Calculated properties

Hg3Zn2Te5 (space group Imm2) was studied in Stillinger-Weber (force field), where its average volume per atom equals 31.5 Å3/atom.
TaNb2Si2 (space group P4/mbm) was studied in r²SCAN, where its average volume per atom equals 15.8 Å3/atom.
Within GGA-PBEsol, Co8CN3 (space group C2/m) is found to have an average volume per atom of 8.8 Å3/atom.
Within DFT-LDA, SrS6 (space group C2/c) is found to have an average volume per atom of 22.3 Å3/atom.
Sr4Zn (space group I4/m) was studied in r²SCAN, where its average volume per atom equals 44.6 Å3/atom.
Within PET-MAD-S 1.6 (machine-learned potential), TiRh4Zn2Ga (space group P4/mmm) is found to have an average volume per atom of 13.7 Å3/atom.
Ba4ZnCd3O4S4 (space group Cm) was studied in SevenNet-0+D3(BJ) (machine-learned potential), where its average volume per atom equals 23.5 Å3/atom.
Within PET-MAD-S 1.6 (machine-learned potential), Al2SSe2 (space group Cm) is found to have an average volume per atom of 24.3 Å3/atom.